Tl2SeBr6 (I4/m)
functional: r2SCAN+rVV10
remark: doubtful
harmonic mean of the directional hole effective masses: 1.653 m0

Ag2Al2S2TeSe (P1)
functional: DFT (PBEsol)
harmonic mean of the directional hole effective masses: 0.360 m0
Voigt–Reuss–Hill shear modulus: 19.04 GPa
Hill-averaged Young's modulus: 51.80 GPa
frequency of the highest optical mode at Γ in the computed cell: 419.9 cm⁻¹
AgAlSTe–AgAlSSe mixing energy (Cc endmembers as reference): 4.615 meV per atom
Poisson's ratio ν_H in the Hill approximation: 0.360

TiSnS3Se (Pm)
functional: GLLB-SC
harmonic mean of the directional hole effective masses: 0.460 m0

Cs2GeBr6 (Fm-3m)
functional: DFT (r2SCAN)
remark: doubtful
harmonic mean of the directional hole effective masses: 1.371 m0

Mg2Ga4SnGeN8 (Amm2)
functional: DFT (r2SCAN)
remark: doubtful
harmonic mean of the directional hole effective masses: 1.238 m0

Li4TaNbV2S8 (Imm2)
functional: DFT (PBEsol)
remark: doubtful: it relaxed to a cell whose proportions differ from the given one's by over 8%
harmonic mean of the directional hole effective masses: 0.826 m0
Li2NbVS4–Li2TaVS4 mixing energy (P-6m2 endmembers as reference): -0.622 meV per atom

RbLiBr2 (P4/nmm)
functional: PBEsol+D3(BJ)
remark: doubtful
harmonic mean of the directional hole effective masses: 0.833 m0

Be2AlGaSi2N6 (P1)
functional: hybrid DFT (HSE06)
harmonic mean of the directional hole effective masses: 0.819 m0
BeAlSiN3–BeGaSiN3 mixing energy (Cc endmembers as reference): 1.097 meV per atom

AlBiTaNbO8 (P2)
functional: DFT (PBEsol)
harmonic mean of the directional hole effective masses: 0.979 m0
frequency of the highest optical mode at Γ in the computed cell: 784.4 cm⁻¹
median energy of optical transitions: 6.362 eV

LiScAuAl (F-43m)
functional: DFT (PBEsol)
harmonic mean of the directional hole effective masses: 0.426 m0
Voigt–Reuss–Hill shear modulus: 62.74 GPa
Hill-averaged Young's modulus: 155.6 GPa
elastic stiffness c11: 148.3 GPa
elastic stiffness c12: 75.46 GPa

NaAgIn2Te4 (I-42m)
functional: LMBJ
harmonic mean of the directional hole effective masses: 0.461 m0

α-manganese sulfate
functional: DFT (PBEsol)
harmonic mean of the directional hole effective masses: 1.240 m0
maximum atom-resolved spin moment: 4.093 μB
experiment: ordered moment 4.8 μB (orthorhombic, for Mn, 4.2 K)

SrS6 (C2/c)
functional: DFT (LDA)
harmonic mean of the directional hole effective masses: 0.397 m0

Zn12SiGe5O24 (P1)
functional: DFT (r2SCAN)
remark: doubtful
harmonic mean of the directional hole effective masses: 3.271 m0

AuCNS (C2/c)
functional: DFT (r2SCAN)
remark: doubtful
harmonic mean of the directional hole effective masses: 1.862 m0

BaSn2Te3 (C2/c)
functional: TPSS
remark: doubtful
harmonic mean of the directional hole effective masses: 0.328 m0

TaO2I (Cmcm), sheet, 2 layers
functional: rev-vdW-DF2
harmonic mean of the directional hole effective masses: 0.622 m0

H4NI (P4/nmm), two-dimensional structure, 1-layer-thick film
functional: DFT (LDA)
harmonic mean of the directional hole effective masses: 4.030 m0

Cs2Rb3CuSb2 (R3m)
functional: DFT (r2SCAN)
remark: doubtful
harmonic mean of the directional hole effective masses: 1.172 m0

KCrSeTe (R3m)
functional: DFT (r2SCAN)
remark: doubtful
harmonic mean of the directional hole effective masses: 0.446 m0

Sr5Ca3Ni2S12 (R32)
functional: optPBE-vdW
harmonic mean of the directional hole effective masses: 0.775 m0

CsKLiAlH6 (F-43m)
functional: DFT (PBEsol)
harmonic mean of the directional hole effective masses: 0.626 m0
Voigt–Reuss–Hill shear modulus: 18.68 GPa
Hill-averaged Young's modulus: 46.37 GPa
frequency of the highest optical mode at Γ in the computed cell: 1384 cm⁻¹
Poisson's ratio ν_H in the Hill approximation: 0.241
polycrystalline longitudinal elastic wave velocity v_l: 4.509 km/s

Rb2AuCl (R-3m)
functional: optB88-vdW
harmonic mean of the directional hole effective masses: 2.929 m0

CaMnCl6 (C2)
functional: r2SCAN+rVV10
remark: doubtful
harmonic mean of the directional hole effective masses: 2.705 m0